{"formula": "HfZrO4", "sg": "Pc", "case": "Al on Hf's site next to W on Hf's site, polar orthorhombic phase, Hf and Zr in alternate (001) planes, charge -2, spin 3/2, about C1 symmetry, nucleus: Zr with 7 O at 2.05 to 2.29 Å, 3.42 Å from the atom with the most spin", "xc": "HSE06", "remark": "hardly checked against measurements for such a metal; the isotropic part lacks core polarization", "⁹¹Zr dipolar hyperfine term T (A∥ = a_iso + 2T) [MHz]": -0.31}
{"formula": "monoclinic ZrO2", "sg": "P21/c", "case": "Cl on O's site next to a vacancy of O, charge +2, spin 1/2, on the O site with 3 Zr at a mean 2.09 Å and the O site with 3 Zr at a mean 2.09 Å, about C1 symmetry, nucleus: Zr with 6 O at 2.03 to 2.28 Å, 3.48 Å from the atom with the most spin", "xc": "r²SCAN on HSE06 geometries", "remark": "hardly checked against measurements for such a metal; the orbital term is left out, and may be large; the isotropic part lacks core polarization; in a test radical the isotropic part was over 25% off the all-electron value", "⁹¹Zr dipolar hyperfine term T (A∥ = a_iso + 2T) [MHz]": -10.5}